Crystal & Symmetry & Case & Theory & Remark & Result \\
\hline
TlYbBr3 & Pm-3m & - & PBEsol & doubtful: two programs disagree under PBEsol & longitudinal wave velocity of the polycrystalline aggregate 2.645 km s⁻¹; v$_t$ (polycrystal) 1.389 km s⁻¹; θ$_D$ from the mean sound velocity 143.4 K \\
C18H14O2S2 & P-1 & - & HSEsol & - & theoretical smallest direct gap 1.605 eV \\
Ti2SSeTe2 & R3m & - & HSE03+SOC & - & theoretical smallest direct gap 0.976 eV \\
orthorhombic In$_6$AsSb$_5$ & #47 & - & r2SCAN & - & average volume per atom 26.5 A^3/atom \\
trigonal RbLiHfF$_6$ & #149 & lattice fixed to that of RbLiTiF$_6$ & PBEsol & - & G$_H$ 13.55 GPa; modulus of elasticity (Hill average) 36.33 GPa; elastic stiffness constant C$_{11}$ 62.42 GPa; elastic stiffness constant C$_{12}$ 33.34 GPa; elastic stiffness constant C$_{13}$ 27.48 GPa \\
monoclinic PdHF$_6$ & #12 & under biaxial strain of +1.5% in the (001) plane & optB88-vdW & - & elastic strain energy 0.788 meV atom⁻¹; ⟨σ$_∥$⟩ (tension positive) 0.690 GPa \\
C2H5SbO2 & P1 & at 4 GPa & DSH & - & theoretical VBM–CBM gap 5.88 eV \\
orthorhombic NiCo$_3$Si$_8$ & #65 & under biaxial strain of -1.6% in the (001) plane & r2SCAN & - & a 7.413 Å; unit-cell edge length b 10.48 Å; c lattice constant 3.808 Å; ρ 5.168 g cm⁻³; average nearest-neighbor distance 2.272 Å; smallest first-neighbour distance of cobalt 2.265 Å \\
tetragonal AgZnTaO$_4$ & #82 & - & HSE06 & - & theoretical VBM–CBM gap 3.55 eV \\
rhombohedral HgCd$_3$STe$_3$ & #160 & - & MACE-MPA-0 (machine-learned potential) & - & average volume per atom 34.2 A^3/atom \\
tetragonal carbon diselenide & #136 & P42/mnm symmetry prior to optimization & r²SCAN+D3(BJ) & - & average volume per atom 30.7 A^3/atom \\
monoclinic Mg$_6$Te$_5$Se & #12 & - & PBEsol & without LO-TO splitting & highest-frequency Γ mode without LO–TO splitting 290 cm-1 \\
CsHN2MoO9 & P21/c & - & r2SCAN & - & ΔH$_f$ -1.06 eV/atom \\
tetragonal CaMnRhP$_2$ & #119 & - & MACE-MPA-0 (machine-learned potential) & without LO-TO splitting & highest-frequency Γ mode without LO–TO splitting 321 cm-1 \\
monoclinic PbTi$_3$O$_7$ & #11 & - & PBEsol & - & theoretical VBM–CBM gap 2.01 eV \\
monoclinic Li$_3$NbS$_2$Se$_2$ & #9 & Cc ordering, 53% unlike pairs & PBEsol & - & average volume per atom 28.7 A^3/atom \\